Computed values

With DFT-r2SCAN, we obtain for TcRu$_{3}$Ge$_{4}$ in P2$_{1}$, #4 a root-mean-square Fermi velocity of 2.05 10⁵ m/s.
Calculations on CsRh$_{2}$PbBi in P4/nmm, #129 with DFT-r2SCAN yield a root-mean-square Fermi velocity of 5.11 10⁵ m/s and a ratio of the middle to the lowest plasma frequency of 5.2.
Calculations on D022 vanadium trialuminide with DFT-r2SCAN yield a root-mean-square Fermi velocity of 1.95 10⁵ m/s.
Calculations on Zr$_{6}$NiBi$_{2}$ in P$\bar{6}$2m, #189 with DFT-r2SCAN yield a root-mean-square Fermi velocity of 3.27 10⁵ m/s and a ratio of the highest to the lowest plasma frequency of 2.83.
Calculations on PdBe$_{5}$ in F$\bar{4}$3m, #216 with DFT-r2SCAN yield a root-mean-square Fermi velocity of 4.90 10⁵ m/s.
With DFT-r2SCAN, we obtain for Lu$_{3}$Ru$_{2}$Ge$_{3}$ in Cmcm, #63 a root-mean-square Fermi velocity of 3.40 10⁵ m/s.
With DFT-r2SCAN, we obtain for Ti$_{3}$Rh$_{5}$ in P2$_{1}$/m, #11 a root-mean-square Fermi velocity of 2.49 10⁵ m/s.
Calculations on YRuSi in Pnma, #62 with DFT-r2SCAN yield a root-mean-square Fermi velocity of 2.74 10⁵ m/s.